DFT results

We ran r²SCAN+rVV10 on the etch step (*Si)3Si(OH) + H2O(g) → (*Si)2Si(OH)2 + *SiH (H2O breaking the Si-Si back bond) on hydrogen-terminated silicon (111) with one Si-H bond per top-layer atom (1.15 nm² cell) (remark: not checked against measurements) and found that its adsorption energy before reaction (negative if bound) is -0.46 eV and its reaction energy (from the separated reactants to the product) is -0.19 eV.
When the etch step (*O)2SiCl2 + HCl(g) → (*O)SiCl3 + *OH (HCl breaking the Si-O back bond; once the site has reacted with 1 HCl) on OH-functionalized amorphous SiO2 at 4.1 OH/nm² (at the Si that starts bonded to O at 1.60, O at 1.61, Cl at 2.03 and Cl at 2.04 Å, whose 1.61 Å bond breaks, 1.45 nm² cell) is calculated with HSE06-D3(BJ)//r²SCAN+rVV10 with a CCSD(T) cluster correction (remark: not checked against measurements; one patch of a glass that a learned potential made; one site of one small amorphous model; the surface is metastable, as it has a lower form), the adsorption energy before reaction (negative if bound) is -0.41 eV and the reaction energy (from the separated reactants to the product) is 0.00 eV.
We ran ωB97M-V//r²SCAN+rVV10 on the reaction Si-H* + SiH(NMe2)3 → Si-SiH(NMe2)2* + HNMe2 (ligand exchange on a hydrogen-ended surface) on Si0.5Ge0.5(100)-(2×1), with one H on each dimer atom (1.22 nm² cell) (remark: not checked against measurements; one random arrangement of the alloy) and found that its adsorption energy before reaction (negative if bound) is -0.71 eV, its reaction energy (from the separated reactants to the separated products) is 0.07 eV and its reaction energy (from the separated reactants to the adsorbed products, before desorption) is 0.21 eV.
When the etch step CH3F(g) → CH3 (on 1 Si) + F (on 1 Si) (CH3F breaking its C-F bond) on bare 4H-SiC(11-20) (1.07 nm² cell) is calculated with RPBE//r²SCAN+rVV10 (remark: not checked against measurements), the adsorption energy before reaction (negative if bound) is -0.11 eV.
We ran ωB97M-V//r²SCAN+rVV10 with a CCSD(T) cluster correction on the reaction H2(g) + Br* → H* + HBr(g) (exchange with a surface group; the two bonds swap partners) at a surface Ge atom on Br-covered Ge(001)-2×1 (2.56 nm² cell) (remark: not checked against measurements) and found that its adsorption energy before reaction (negative if bound) is -0.04 eV, its reaction energy (from the separated reactants to the separated products) is 0.64 eV, its reaction energy (from the separated reactants to the adsorbed products, before desorption) is 0.45 eV and its desorption energy of the gaseous product is 0.19 eV.